First-principles data

When the gas-phase reaction SiH3(OH) → SiH2 + H2O is calculated with ωB97M-V//PBE0-D3(BJ) (remark: not checked against measurements), the reaction enthalpy at 298 K is 303.5 kJ/mol, the Gibbs energy of reaction at 298 K and 1 bar is 262 kJ/mol, the Gibbs energy of reaction at 500 K and 1 bar is 234 kJ/mol and the Gibbs energy of reaction at 700 K and 1 bar is 206 kJ/mol.

We ran PBE0-D3(BJ) on the gas-phase reaction Cd(OtBu)2 → Cd(OH)(OtBu) + Me2C=CH2 (remark: not checked against measurements) and found that its reaction enthalpy at 298 K is 66.9 kJ/mol and its reaction entropy at 298 K and 1 bar is 193 J/(mol K).

We ran RPBE//PBE0-D3(BJ) on the gas-phase reaction AlBr2I → AlBrI + Br (remark: not checked against measurements) and found that its reaction enthalpy at 298 K is 359.0 kJ/mol.

When the gas-phase reaction Sn(NMe2)4 + H2S → Sn(NMe2)3(SH) + HNMe2 is calculated with r²SCAN-D4//PBE0-D3(BJ) (remark: not checked against measurements), the reaction enthalpy at 298 K is -66.7 kJ/mol.